compound  case  theory  remark  result
the gas-phase ion-pair formation e⁻ + RhCp(CO)(PMe3) → RhCp(PMe3)⁻ + CO⁺ + e⁻  -  B2GP-PLYP-D3(BJ)//ωB97X-D3(BJ)  not checked against measurements  thermodynamic energy threshold E_thr at 0 K 16.03 eV
amorphous InGaZnO4 of low density (4.75 g/cm³)  O atom (bonded to 1 Ga and 2 Zn; 3.37 Å from the defect) at an O vacancy (charge 0; the missing O was bonded to 1 In and 3 Zn; nearest metals Zn at 1.6 Å, In at 1.6 Å, Zn at 2.3 Å, Zn at 3.0 Å and Zn at 3.1 Å)  LAK on r2SCAN geometries  such values missed their lab check; a learned potential made the glass; includes a lasting rearrangement of the glass  ¹⁷O quadrupole coupling constant (C_Q) 4.46 MHz
CO2 adsorbed on α-cristobalite SiO2(101) with 4.9 Si-CH3 per nm²  molecular adsorption, coverage 0.61 nm⁻²  ωB97M-V//r2SCAN+rVV10  not checked against measurements; at best metastable, as a reacted form is lower in r2SCAN+rVV10  Ead (negative values indicate attraction to the surface) -0.25 eV
a shorted capacitor of wurtzite AlN (0001) between Ti-ended TiN(111) electrodes  10 cation planes thick, rock-salt TiN strained to fit the film, abrupt single-domain model  r2SCAN+rVV10  this method missed its lab check; sensitive to spin; includes any change in the interface's bonding  ΔΦB for electrons (P away from electrode − P toward electrode) -0.41 eV; change in electron Schottky barrier height on polarization reversal, scaled to a thick film (P away from minus toward the electrode) -0.41 eV; effective screening length of the electrodes -0.013 Å
the reaction C2H2* → 2 CH* on Si/Ti-terminated Ti5Si3(0001)  -  harmonic transition-state theory on optB88-vdW//rev-vdW-DF2  the same calculation in rev-vdW-DF2 missed its lab check on barriers; the saddle has no imaginary mode on a rigid slab; the program warned about an electronic state; the barrier may be too low, as DFT didn't follow the whole path  reactive sticking coefficient at 300 °C (log10) 0.0
reaction (MeCp)* → cyclo[C(CH2)CHCHCHCH]* + H* on Ir(211)  -  optB88-vdW//rev-vdW-DF2  the same calculation in rev-vdW-DF2 missed its lab check  activation energy from the adsorbed reactant 0.60 eV
1T-HfS2  sodium in an interstitial position  HSE06 hybrid DFT  a lower state may be missing; this method missed its lab check  highest stable charge q 1 e; lowest stable charge state 0.00 e
amorphous Si3N4 film surface with NH2 and NH site densities of 4.3 and 4.3 nm⁻², respectively  (cyclopentadienyl)tris(dimethylamido)hafnium adsorbed on a full inhibitor layer of butyltrihydroxysilane (bound by Si(nBu)(OH)3 + NH2* → SiC4H11O3* + NH3; 3.4 per nm²), supercell area 1.16 nm², p_gas = 10 Pa  transition-state theory on r2SCAN+rVV10  not checked against measurements; one patch of a glass that a learned potential made; the slab has a lower form; with estimated vibrations  log₁₀ of the equilibrium fractional surface coverage of the undissociated molecule at 250 °C, reactions excluded -9.1